compound	space group	system	theory	remark	result
low-density a-InGaZnO₄ (ρ = 4.75 g/cm³)	-	O atom (of a hydroxyl; neighbours Zn at 2.02 Å (which has 4 O), Zn at 2.12 Å (4 O), In at 2.15 Å (5 O); H at 0.978 Å; 0.98 Å from the defect) at interstitial H (charge +1; as a hydroxyl; nearest metals Zn at 2.3 Å, Zn at 2.4 Å, In at 2.6 Å, Zn at 2.7 Å and Ga at 2.9 Å), broadening of 1 eV, energy axis shifted so the ZnO peak matches experiment	r²SCAN with a full core hole	such values missed their lab check; a learned potential made the glass	photon energy at which the O K-edge absorption cross section first reaches 0.25 Mb 533.65 eV; normalized first moment of the O K-edge XAS spectrum over 528–548 eV 539.53 eV; E_peak (O K-edge XAS, peak 1 of 3) 535.9 eV; O K-edge absorption peak energy (2nd of 3 peaks) 539.1 eV; energy of the 3rd of 3 peaks in the O K-edge XAS spectrum 545.3 eV
gas-phase ligand exchange Al(CH3CH(CH3)O)(CH3)2 + SiH2Cl2 → Al(CH3CH(CH3)O)(CH3)Cl + SiH2ClCH3	-	-	PW6B95-D3(BJ)//ωB97X-D3(BJ)	not checked against measurements	activation enthalpy at 298 K relative to the separated reactants on the singlet surface 55.5 kJ/mol
interstitial H in amorphous In-Ga-Zn-O with an In:Ga:Zn atomic ratio of 1:3:2	-	q = -1, H–Ga = 1.65 Å, H–Zn = 2.05 Å, nearest O at 2.65 Å from H	r2SCAN	a learned potential made the glass; this method's wavenumbers just missed their lab check	top harmonic frequency among the H vibrations 1551 cm-1; Bader charge of H -0.48 e
silicon-I	-	substitutional Pt impurity complexed with O in an interstitial position, charge +1, spin 1/2, about Cs symmetry, nucleus: Si with 4 Si at 2.35 to 2.37 Å, 4.01 Å from the atom with the most spin, mean of 2 alike	DD-PBE0 on HSE06 geometries	probably depends on the cell's size	spin-up minus spin-down electron count in the atom's Voronoi cell 0.029 electrons
a-InGaZnO (In:Ga:Zn = 5:1:3)	-	Zn atom (bonded to 5 O; 3.84 Å from the defect) at an O vacancy (charge 0; the missing O was bonded to 3 In; nearest metals In at 2.0 Å, Zn at 2.2 Å, In at 2.4 Å, In at 2.5 Å and In at 2.9 Å)	LAK on r²SCAN geometries	such values missed their lab check; a learned potential made the glass; the structure isn't a minimum in HSE06; it may ionize in a larger cell	C_Q (e²qQ/h) of ⁶⁷Zn 14.6 MHz
InGaZnO4 (R3m) with Hf on 4% of the Ga sites (4.9×10²⁰ cm⁻³)	-	crystal with Ga and Zn in separate layers, periodic array of neutral dopants, at the undoped r2SCAN lattice, no spin-orbit coupling	LAK on r²SCAN geometries	not checked against measurements	electron–dopant scattering potential (rms matrix element × cell volume) for states 0.50 Å⁻¹ apart and 0.80 eV from the band edge 4 eV Å³
polar orthorhombic HfO₂ (space group Pca2_1) with 12.5% of the cations replaced by La and 6.25% by W	-	σ = 0, one Hf₂₆La₄W₂O₆₄ SQS supercell, coherent polarization reversal with polar/spacer layer exchange	r²SCAN+rVV10	not checked against measurements; another path to the same state is lower	activation barrier for ferroelectric switching 55.3 meV per formula unit
MeSO3H adsorbed on hydroxylated anatase TiO2(001), with 4.7 terminal OH per nm²	-	0.78 intact molecules per nm²	rev-vdW-DF2//r²SCAN+rVV10	not checked against measurements; the real surface's reconstruction is left out; at best metastable, as a reacted form is lower in r2SCAN+rVV10	binding energy to the surface (negative if bound) -0.94 eV
activated complex through which HI oxidatively adds to Pt(CH₂CHCH₂)₂ in the gas phase to yield PtH(CH₂CHCH₂)₂I	-	on the singlet surface	ωB97X-D3(BJ)	-	imag. freq. (abs. value) 203 cm-1; total Hirshfeld charge of the reactant 1 fragment 0.24 e
F-terminated amorphous Al₂O₃ (7.2 F nm⁻²)	-	surface Al atom (bonded to F and 3 O; 1.6 Å below the adsorbate-free surface's top heavy atom) beside intact adsorbed HF, θ = 0.90 nm⁻²	r²SCAN on r²SCAN+rVV10 geometries	one small patch, and a learned potential made the glass; the surface is metastable, as it has a lower form; at best metastable, as a reacted form is lower; a bond of the surface opens	ground-state Bader charge of Al 2.49 e; atoms-in-molecules (AIM) charge on Al with the core vacancy present and its charge counted 2.95 e
LaAu₂	P6/mmm	relaxed using the r2SCAN functional	PBEsol	the lattice has imaginary phonons at 295 K in one or more functionals	Sharvin conductance per unit area through the (0001) plane 0.467 ×10¹⁵ S/m²; Sharvin conductance per unit area through the (10-10) plane 0.641 ×10¹⁵ S/m²; Sharvin conductance per unit area through the (11-20) plane 0.656 ×10¹⁵ S/m²; Sharvin conductance per unit area through the (10-11) plane 0.589 ×10¹⁵ S/m²
atomic chlorine adsorbed on molybdenum (110) with nitrogen preadsorbed at 8.0 atoms/nm²	-	1.12 nm² surface supercell	RPBE//rev-vdW-DF2	the same calculation in rev-vdW-DF2 missed its lab check on clean surfaces	ΔE_ads (negative for stable adsorption) -2.62 eV; change in E_ads with respect to the pristine surface (positive = less strongly bound) 1.22 eV